Calculated properties

[ωB97M-V//ωB97X-D3(BJ)] gas-phase dissociation ScCl2(NiPr2)⁻ → ScCl(NiPr2)⁻ (rearranged) + Cl (remark: not checked against measurements): dissociation energy at 0 K = 5.59 eV
[CCSD(T)//ωB97X-D3(BJ)] the gas-phase dissociative ionization e⁻ + ReBr5 → ReBr4 + Br⁺ + 2 e⁻ (remark: not checked against measurements): thermochemical threshold energy at 0 K = 13.67 eV
[DD-PBE0 on HSE06 geometries] 3C-SiC in F-43m, B on Si's site next to a vacancy of Si, 3C polytype, charge -1, spin 1, about Cs symmetry, nucleus: B with 4 C at 1.66 to 1.79 Å, part of the defect, 4.96 Å from the atom with the most spin (remark: the ground state is unsure; may be spin-contaminated): isotropic ¹¹B hyperfine coupling a = 5.74 MHz, axial ¹¹B hyperfine coupling b (A∥ = a + 2b) = -0.54 MHz, net spin on the atom (in its Voronoi cell) = 0.005 electrons
[rev-vdW-DF2] a 4-layer stack of WSe2 in AbA CaC AbA BcB stacking, sites lettered from the bottom, anions in capitals (remark: not checked against measurements; sensitive to the choice of valence shells): interlayer binding energy (per interface) = 22.44 meV/Å²
[rev-vdW-DF2] CH3CNHCH/CoSi2(110) with mixed Co/Si termination: net Bader charge on the adsorbate = -1.28 e, work function change on adsorption (one adsorbate per 1.21 nm²) = -0.98 eV, highest harmonic wavenumber of the adsorbate = 3335 cm-1
[HSE] cubic ordered Mg0.25Zn0.75Se in P-43m, interstitial platinum (Pt_{i}), ordered alloy: distance from the Pt atom to its nearest neighbour, Se (charge +2) = 2.57 Å, distance from the Pt atom to its nearest neighbour, Se (charge +1) = 2.33 Å, distance from the Pt atom to its nearest neighbour, Zn (charge 0) = 2.37 Å
[HISS] Si dangling-bond defect backed by Ge, O and Si, one each, near the interface of HfO2/SiO2 on Si0.75Ge0.25(001) strained to Si, 0.6 Å into the Si0.75Ge0.25 from interface 1, the upper (001) face of Si0.75Ge0.25 against SiO2, total charge 0, reaction: Si-H + H2S → Si-SH + H2 (remark: one path at one site in one model; the molecule starts bonded to another atom; an end point may not be fully relaxed; the reactants have a lower arrangement; not checked against measurements): forward barrier = 3.72 eV
[r2SCAN+rVV10] shorted capacitor of polar (Pca21) Hf0.5Zr0.5O2 (001) on Ti-ended TiN(111) and under Ta-ended TaN(111), 8 cation planes thick, ordered alloy, rock-salt TiN and rock-salt TaN strained to fit the film, abrupt single-domain model, polarization counted from cubic fluorite, polarized toward the top interface, at the interface that the polarization points toward (remark: not checked against measurements): distance from the film's outermost cations to the electrode's first plane = 2.55 Å, buckling of the electrode's first plane = 0.35 Å, Bader charge of the nearer half of the electrode = 1.27 e/nm², mean Bader charge of the film's outermost O = -1.32 e, greatest height of the film's O beyond its outermost cations = 0.99 Å